Calculated properties

[DFT (r2SCAN)] Mo8Ta3W (space group No. 71): Ta-5d N(EF) per eV per Ta atom = 0.35, W-5d N(EF) per eV per W atom = 0.36, Mo-4d N(EF) per eV per Mo atom = 0.35